Compound	System	Method	Magnetic moment summed over the atomic spheres of the SiF at 10.3 fs [μ_B]	Magnetic moment summed over the atomic spheres of the SiF at 19.3 fs [μ_B]	Magnetic moment summed over the atomic spheres of the SiF at 32.8 fs [μ_B]	Magnetic moment summed over the atomic spheres of the SiF at 49.3 fs [μ_B]	Magnetic moment summed over the atomic spheres of the SiF at 68.8 fs [μ_B]	Magnetic moment summed over the atomic spheres of the SiF at 92.8 fs [μ_B]
H/Si(111) (initially one H atop each surface Si) with 0.9 × 10¹⁴ cm⁻² of the H replaced by F	recoil ejection of SiF from the surface, SiF group with 3 Si–Si bonds to the solid and its Si at 1.63 Å below the outermost atom, launched as a whole with 8.119 eV along the outward normal, 1.15 nm² surface cell, T = 0 K, single trajectory	r²SCAN molecular dynamics	0.00	0.00	0.20	0.10	0.15	0.22